Computed values

Formula  Symmetry  Functional  Result
Cu2TeSe  P4mm  DFT (r2SCAN)  formation energy with respect to competing phases 22 meV/atom; total density of states (TDOS) at EF 0.64 per eV per atom
B2 ZrPd  Pm-3m  DFT (r2SCAN)  formation energy with respect to competing phases 104 meV/atom; total density of states (TDOS) at EF 1.09 per eV per atom
SrMgBi2  P4/nmm  DFT (r2SCAN)  formation energy with respect to competing phases 17 meV/atom; total density of states (TDOS) at EF 0.24 per eV per atom
K4LiNb3O10  Cm  DFT (r2SCAN)  formation energy with respect to competing phases 99 meV/atom
Pb2BaCl6  P-62m, hexagonal  vdW-DF-cx  formation energy with respect to competing phases 31 meV/atom
Mo2Tl2O7  P-1, triclinic  r2SCAN+rVV10  formation energy with respect to competing phases 21 meV/atom
CaTa2H6  I4/mmm  DFT (r2SCAN)  formation energy with respect to competing phases 22 meV/atom; total density of states (TDOS) at EF 0.18 per eV per atom
LiSnSb  R3m  DFT (r2SCAN)  formation energy with respect to competing phases 56 meV/atom; total density of states (TDOS) at EF 0.14 per eV per atom
CdNO3Br  Pna2_1, orthorhombic  r2SCAN+rVV10  formation energy with respect to competing phases 34 meV/atom
LiGe2As3  Cc, monoclinic  r2SCAN+D4  formation energy with respect to competing phases 34 meV/atom
Zn2Li3NaCl8  P1, triclinic  r2SCAN+rVV10  formation energy with respect to competing phases 37 meV/atom
BiPbHgTa  P4/nmm, tetragonal  DFT (r2SCAN)  formation energy with respect to competing phases 78 meV/atom; total density of states (TDOS) at EF 0.60 per eV per atom
Na2CsPS4  Pmn2_1, orthorhombic  r2SCAN+rVV10  formation energy with respect to competing phases 38 meV/atom
NiTiHf  Ima2, orthorhombic  DFT (r2SCAN)  formation energy with respect to competing phases 35 meV/atom; total density of states (TDOS) at EF 0.68 per eV per atom
RbCN  Pmmn, orthorhombic  r2SCAN+rVV10  formation energy with respect to competing phases 131 meV/atom
CuTh3PO5  P3m1  DFT (r2SCAN)  formation energy with respect to competing phases 141 meV/atom